Simulation summary

1. KAlSi<sub>7</sub>P<sub>2</sub> (P2<sub>1</sub>/m, monoclinic), temperature: 300, mass of: Al, mass: 69.7: Boltzmann equation in PET-MAD, on a structure that the potential relaxed and DFT didn't, with Al's mass set to 69.7 average κ<sub>L</sub> at 300 K (MLIP, BTE, one element's mass modified) 11.11 W/(m K), lattice thermal conductivity along the most conductive direction at 300 K from the Boltzmann transport equation (machine-learned potential, atomic mass of one element changed) 16.74 W/(m K), smallest eigenvalue of κ<sub>lat</sub> (MLIP, phonon BTE, T = 300 K, one element's mass altered) 4.35 W/(m K), ratio of maximum to minimum directional lattice thermal conductivity at 300 K from the Boltzmann transport equation with a machine learning potential and a modified atomic mass for one element 3.85, MLIP-BTE mean phonon thermal conductivity κ<sub>ph</sub> at 300 K with no isotopic disorder and the atomic mass of one element replaced 11.43 W/(m K), mean relative phonon linewidth at 300 K (BTE, machine-learning potential, one element's mass changed) 0.56 %
2. Ag<sub>2</sub>Zn<sub>2</sub>ThSiO<sub>4</sub>(AsO<sub>4</sub>)<sub>2</sub> (C2/c, monoclinic): DFT-r2SCAN magnetic moment per atom 0.00 μB per atom
3. Rb<sub>3</sub>ReO<sub>5</sub> (P2<sub>1</sub>/c, monoclinic), (101)-oriented surface: DFT-r2SCAN IP 4.12 eV
4. KHI<sub>2</sub> (R-3m, rhombohedral): r2SCANh cell volume per atom 46.0 Å³ per atom
5. ZrSe2S (P21/m), carriers: both: HSE06 with spin-orbit coupling where it matters average electron effective mass 0.30 m_e
6. V<sub>2</sub>O<sub>5</sub> (C2/m, monoclinic), temperature: 300: r2SCAN+U+rVV10 phonon thermal conductivity in the c direction at 300 K from the BTE with r2SCAN+U force constants 3.96 W/(m K); vs measured: V2O5 (Pmmn): thermal conductivity = 4.4 W/(m K) (298 K)
7. TiVOs<sub>6</sub>B<sub>16</sub> (P-6m2, hexagonal): DFT-r2SCAN minimum over directions of the r2SCAN phonon-limited resistivity ρ at 300 K 5.66 μΩ cm, r2SCAN electrical resistivity anisotropy ratio (max/min) 7.86, electrical resistivity due to phonon scattering at 77 K, calculated with Ziman's formula and the r2SCAN functional 1.13 μΩ cm, phonon-limited temperature coefficient of resistivity α (300 K) 0.467 % per K, Drude relaxation time at 300 K (r2SCAN) 20.6 fs, intraband plasma energy at the r2SCAN level 4.19 eV
8. Ca2Rh3In (R-3m): DFT-r2SCAN magnetic moment per atom 0.00 μB per atom